Simulation summary

Mg2CdZnO4 (R-3m), at 10 GPa
functional: PET-OMat-S (machine-learned potential)
mean lattice thermal conductivity at 300 K: 9.353 W/(m K)
lattice thermal conductivity across the c axis at 300 K: 10.92 W/(m K)
lattice thermal conductivity along the c axis at 300 K: 6.222 W/(m K)
mean lattice thermal conductivity at 300 K with a single isotope of each element: 9.620 W/(m K)

Ti4ZrN4 (I4/m)
functional: HSE06 hybrid DFT
formation energy: -1.70 eV per atom

Sc2S2Se (R-3m)
functional: r2SCAN+rVV10+SOC
volume: 22.4 Å³ per atom

Zr2MoWGe4Si4 (C222)
functional: DFT (PBEsol)
lowest optical phonon at the zone centre (negative if imaginary): 73.30 cm⁻¹